First-principles data

Within AMSET without the carriers' screening of phonons (r2SCAN's bands fitted to HSE06's, with spin-orbit coupling), CuGa2AsTe2 (I-4m2) is found to have a relative contribution of polar optical phonons to electron scattering in the pure crystal at 300 K of 91 %, an AMSET n-type PF_best/PF_worst at 300 K and the optimal doping for the best axis of 1.3, an n-type PF_max at 300 K (AMSET, best axis) of 21.6 μW/(cm K²), an n-type electrical conductivity from AMSET at a carrier density of 10¹⁹ cm⁻³ and T = 300 K of 1245 S/cm and an electron drift mobility μ computed using AMSET at a carrier density of 10¹⁹ cm⁻³ and 300 K of 777 cm² V⁻¹ s⁻¹.

Within AMSET without the carriers' screening of phonons (r2SCAN's bands fitted to HSE06's, with spin-orbit coupling), BiInTe (Pnma) is found to have a relative contribution of polar optical phonons to electron scattering in the pure crystal at 300 K of 91 %, an AMSET n-type PF_best/PF_worst at 300 K and the optimal doping for the best axis of 8.2, an n-type PF_max at 300 K (AMSET, best axis) of 26.6 μW/(cm K²), an n-type electrical conductivity from AMSET at a carrier density of 10¹⁹ cm⁻³ and T = 300 K of 439 S/cm and an electron drift mobility μ computed using AMSET at a carrier density of 10¹⁹ cm⁻³ and 300 K of 274 cm² V⁻¹ s⁻¹.

BiScTeO6 (P-31c) was studied in AMSET without the carriers' screening of phonons (r2SCAN's bands fitted to HSE06's, with spin-orbit coupling), where its relative contribution of polar optical phonons to electron scattering in the pure crystal at 300 K equals 99 %, its AMSET n-type PF_best/PF_worst at 300 K and the optimal doping for the best axis equals 1.1, its n-type PF_max at 300 K (AMSET, best axis) equals 1.4 μW/(cm K²), its n-type electrical conductivity from AMSET at a carrier density of 10¹⁹ cm⁻³ and T = 300 K equals 39 S/cm and its electron drift mobility μ computed using AMSET at a carrier density of 10¹⁹ cm⁻³ and 300 K equals 24 cm² V⁻¹ s⁻¹.

MgSnN2 (Pna21) was studied in AMSET without the carriers' screening of phonons (r2SCAN's bands fitted to HSE06's, with spin-orbit coupling), where its relative contribution of polar optical phonons to electron scattering in the pure crystal at 300 K equals 63 %, its AMSET n-type PF_best/PF_worst at 300 K and the optimal doping for the best axis equals 1.0, its n-type PF_max at 300 K (AMSET, best axis) equals 4.1 μW/(cm K²), its n-type electrical conductivity from AMSET at a carrier density of 10¹⁹ cm⁻³ and T = 300 K equals 320 S/cm and its electron drift mobility μ computed using AMSET at a carrier density of 10¹⁹ cm⁻³ and 300 K equals 200 cm² V⁻¹ s⁻¹.

Bi2In4Se9 (P-3c1) was studied in AMSET without the carriers' screening of phonons (r2SCAN's bands fitted to HSE06's, with spin-orbit coupling), where its relative contribution of polar optical phonons to electron scattering in the pure crystal at 300 K equals 99 %, its AMSET n-type PF_best/PF_worst at 300 K and the optimal doping for the best axis equals 2.0, its n-type PF_max at 300 K (AMSET, best axis) equals 3.6 μW/(cm K²), its n-type electrical conductivity from AMSET at a carrier density of 10¹⁹ cm⁻³ and T = 300 K equals 217 S/cm and its electron drift mobility μ computed using AMSET at a carrier density of 10¹⁹ cm⁻³ and 300 K equals 135 cm² V⁻¹ s⁻¹.

YSc2N3 (P-3m1) was studied in AMSET without the carriers' screening of phonons (r2SCAN's bands fitted to HSE06's, with spin-orbit coupling), where its relative contribution of polar optical phonons to electron scattering in the pure crystal at 300 K equals 96 %, its AMSET n-type PF_best/PF_worst at 300 K and the optimal doping for the best axis equals 1.0, its n-type PF_max at 300 K (AMSET, best axis) equals 27.4 μW/(cm K²), its n-type electrical conductivity from AMSET at a carrier density of 10¹⁹ cm⁻³ and T = 300 K equals 707 S/cm and its electron drift mobility μ computed using AMSET at a carrier density of 10¹⁹ cm⁻³ and 300 K equals 441 cm² V⁻¹ s⁻¹.

Ag2ZnSiTe4 (I-42m) was studied in AMSET without the carriers' screening of phonons (r2SCAN's bands fitted to HSE06's, with spin-orbit coupling), where its relative contribution of polar optical phonons to electron scattering in the pure crystal at 300 K equals 95 %, its AMSET n-type PF_best/PF_worst at 300 K and the optimal doping for the best axis equals 1.3, its n-type PF_max at 300 K (AMSET, best axis) equals 9.2 μW/(cm K²), its n-type electrical conductivity from AMSET at a carrier density of 10¹⁹ cm⁻³ and T = 300 K equals 506 S/cm and its electron drift mobility μ computed using AMSET at a carrier density of 10¹⁹ cm⁻³ and 300 K equals 316 cm² V⁻¹ s⁻¹.

Within AMSET (r2SCAN's bands fitted to HSE06's, with spin-orbit coupling), Cs2CdSnTe4 (I-42m) is found to have a relative contribution of polar optical phonons to electron scattering in the pure crystal at 300 K of 98 %, an AMSET n-type PF_best/PF_worst at 300 K and the optimal doping for the best axis of 1.4, an n-type PF_max at 300 K (AMSET, best axis) of 6.3 μW/(cm K²), an n-type electrical conductivity from AMSET at a carrier density of 10¹⁹ cm⁻³ and T = 300 K of 140 S/cm and an electron drift mobility μ computed using AMSET at a carrier density of 10¹⁹ cm⁻³ and 300 K of 87 cm² V⁻¹ s⁻¹.

Within AMSET without the carriers' screening of phonons (r2SCAN's bands fitted to HSE06's, with spin-orbit coupling), Tl3AgTe2 (P21/c) is found to have a relative contribution of polar optical phonons to electron scattering in the pure crystal at 300 K of 98 %, an AMSET n-type PF_best/PF_worst at 300 K and the optimal doping for the best axis of 1.5, an n-type PF_max at 300 K (AMSET, best axis) of 22.7 μW/(cm K²), an n-type electrical conductivity from AMSET at a carrier density of 10¹⁹ cm⁻³ and T = 300 K of 324 S/cm and an electron drift mobility μ computed using AMSET at a carrier density of 10¹⁹ cm⁻³ and 300 K of 202 cm² V⁻¹ s⁻¹.

Mg3HgTe4 (P-43m) was studied in AMSET without the carriers' screening of phonons (r2SCAN's bands fitted to HSE06's, with spin-orbit coupling), where its relative contribution of polar optical phonons to electron scattering in the pure crystal at 300 K equals 99 %, its AMSET n-type PF_best/PF_worst at 300 K and the optimal doping for the best axis equals 1.0, its n-type PF_max at 300 K (AMSET, best axis) equals 3.5 μW/(cm K²), its n-type electrical conductivity from AMSET at a carrier density of 10¹⁹ cm⁻³ and T = 300 K equals 180 S/cm and its electron drift mobility μ computed using AMSET at a carrier density of 10¹⁹ cm⁻³ and 300 K equals 112 cm² V⁻¹ s⁻¹.

Within AMSET (r2SCAN's bands fitted to HSE06's, with spin-orbit coupling), Mg3CdTe4 (P-4m2) is found to have a relative contribution of polar optical phonons to electron scattering in the pure crystal at 300 K of 96 %, an AMSET n-type PF_best/PF_worst at 300 K and the optimal doping for the best axis of 1.1, an n-type PF_max at 300 K (AMSET, best axis) of 5.4 μW/(cm K²), an n-type electrical conductivity from AMSET at a carrier density of 10¹⁹ cm⁻³ and T = 300 K of 386 S/cm and an electron drift mobility μ computed using AMSET at a carrier density of 10¹⁹ cm⁻³ and 300 K of 241 cm² V⁻¹ s⁻¹.

ZnAl2GeN4 (I-42m) was studied in AMSET without the carriers' screening of phonons (r2SCAN's bands fitted to HSE06's, with spin-orbit coupling), where its relative contribution of polar optical phonons to electron scattering in the pure crystal at 300 K equals 78 %, its AMSET n-type PF_best/PF_worst at 300 K and the optimal doping for the best axis equals 1.3, its n-type PF_max at 300 K (AMSET, best axis) equals 5.7 μW/(cm K²), its n-type electrical conductivity from AMSET at a carrier density of 10¹⁹ cm⁻³ and T = 300 K equals 252 S/cm and its electron drift mobility μ computed using AMSET at a carrier density of 10¹⁹ cm⁻³ and 300 K equals 157 cm² V⁻¹ s⁻¹.